First-principles data

Crystal, Symmetry, Functional, Remark, Result, measured
Sr2Rh3PdGa4, P-4m2, r2SCAN meta-GGA, -, colour CIELAB (L*) 81; colour CIELAB (a*) 3; colour CIELAB (b*) 4; colour CIELAB (C*) 5, -
MnCo5Ga4, P4/mmm, r2SCAN meta-GGA, "metallic, and in good metals electrons carry most of the heat", bulk over shear modulus 1.92; longitudinal sound speed 5.79 km/s; transverse sound speed 3.21 km/s; mean sound speed 3.58 km/s; Debye temperature 469 K; minimum lattice thermal conductivity 1.3 W/(m K), -
rhombohedral Sn3Co2Te3, "R-3, #148", r2SCAN meta-GGA, -, elastic constant (C11) 150 GPa; elastic constant (C12) 38.1 GPa; elastic constant (C13) 48.9 GPa; elastic constant (C33) 145 GPa; elastic constant (C44) 63.4 GPa; elastic constant (C14) 11.6 GPa, -
Ra2NpS6, P42/nmc, r2SCAN+rVV10, -, magnetic moment 0.33 μB/atom, -
monoclinic Ta2O5, "C2/m, #12", r2SCAN+rVV10, -, formation energy -3.10 eV/atom, "Ta2O5 (β): formation enthalpy = -3.029 eV/atom (powder, 298.15 K, combustion bomb calorimetry)"
tetragonal Bi2Sc2Sr2S, "I4/mmm, #139", r2SCAN+rVV10, -, field gradient Vzz (Sr) -3.69 ×10²¹ V/m²; field gradient's asymmetry (Sr) 0.00; quadrupole coupling size (Sr) 27.2 MHz; highest NQR line (Sr) 4.54 MHz; field gradient Vzz (Sc) -6.07 ×10²¹ V/m²; field gradient's asymmetry (Sc) 0.40, -
monoclinic BiInPd4, "C2/m, #12", r2SCAN meta-GGA, -, "electrons per atom (filled shells, Bi 6s) 1.8; band centre from the Fermi level (filled shells, Bi 6s) -10.97 eV; electrons per atom (filled shells, Bi 6p) 3.0; band centre from the Fermi level (filled shells, Bi 6p) -3.78 eV", -
rhombohedral Cs4GeBr6, "R-3c, #167", r2SCAN+rVV10, -, "band centre from the valence band top (filled shells, Br 4p) -1.55 eV", -
wurtz-stannite MnCu2SiSe4, -, r2SCAN meta-GGA, -, largest spin moment within a sphere 4.27 μB; best other order less best altermagnet -4.8 meV per magnetic atom, -
hexagonal AgScGe, "P-6m2, #187", r2SCAN meta-GGA, -, interband ε2 (3 eV) 19; interband ε2 (5 eV) 8.1, -
orthorhombic PtNiSr2, "Amm2, #38", r2SCAN meta-GGA, -, states at the Fermi level per eV per atom of its element (Sr 4d) 0.29; states at the Fermi level per eV per atom of its element (Ni 3d) 0.76; states at the Fermi level per eV per atom of its element (Pt 5d) 0.31, -
CsRbAgCl4, Cmcm, r2SCAN+rVV10, -, unscreened plasma energy of free electrons 1.79 eV; least unscreened plasma energy over polarisations 0.28 eV; lowest plasmon 1.61 eV; width of clear window above plasmon 0.16 eV; sunlight absorbed by an opaque piece 71 %; daylight through a 10 nm film 92 %, -
orthorhombic AlCo5, "Cmmm, #65", r2SCAN meta-GGA, -, magnetisation 1.52 T; spin polarisation at Fermi level -65 %, -
orthorhombic AgPdYLa, "Amm2, #38", r2SCAN meta-GGA, -, formation energy -0.55 eV/atom, -
monoclinic HoPrNa2S4, "P2/m, #10", r2SCAN shifted to the HSE06 gap, 4f levels left out, onset of direct absorption at 1 per μm 3.66 eV; computed onset above band gap 0.58 eV; onset of direct absorption at 10 per μm 3.82 eV; direct absorption at 589 nm 0.00 per μm; efficiency of an ideal solar cell 0.5 μm thick by direct absorption 1.1 %, -
tetragonal Pd6CrTe, "P4/mmm, #123", r2SCAN meta-GGA, "metallic, and in good metals electrons carry most of the heat", bulk over shear modulus 3.64; longitudinal sound speed 4.44 km/s; transverse sound speed 1.99 km/s; mean sound speed 2.25 km/s; Debye temperature 267 K; minimum lattice thermal conductivity 0.75 W/(m K), -
Ru3RhAl4, I4/mmm, r2SCAN meta-GGA, -, reflectance (450 nm) 39 %; reflectance (550 nm) 32 %; reflectance (633 nm) 33 %; reflectance (650 nm) 37 %, -
monoclinic RhPd3Te8, "C2/m, #12", r2SCAN+rVV10, -, mean Bader charge (Pd) -0.17 e; mean Bader charge (Rh) -0.20 e; mean Bader charge (Te) 0.09 e, -
cubic InIrCoTi, "F-43m, #216", r2SCAN meta-GGA, -, elastic constant (C11) 250 GPa; elastic constant (C12) 156 GPa; elastic constant (C44) 99.1 GPa, -
orthorhombic RhSrSb, "Pnma, #62", r2SCAN meta-GGA, -, absorption of a small sphere in water (400 to 700 nm) 22 μm²/μm³; absorption of a small sphere in water (700 to 1350 nm) 10 μm²/μm³, -
cubic K4H3F, "Pm-3m, #221", r2SCAN shifted to the HSE06 gap, -, refractive index at long wavelengths 1.54; electronic permittivity 2.36; refractive index at 589 nm 1.57; Abbe number 24; onset of direct absorption at 1 per μm 4.56 eV; computed onset above band gap 0.02 eV, -
monoclinic Pb3Cr2P4O16, "P2_1/c, #14", r2SCAN+U, -, "sizes of spin moments (with spin-orbit coupling, Cr) 2.43 μB", -
orthorhombic Ga3Sr2, "Fdd2, #43", r2SCAN meta-GGA, -, mean Bader basin volume (Sr) 21.1 Å³; mean Bader basin volume (Ga) 29.6 Å³, -
hexagonal CoCrAs, "P-62m, #189", r2SCAN meta-GGA, -, interband ε2 (0.5 eV) 19; interband ε2 (0.75 eV) 21; interband ε2 (1 eV) 29; interband ε2 (1.25 eV) 27; interband ε2 (1.5 eV) 21; interband ε2 (2 eV) 22, -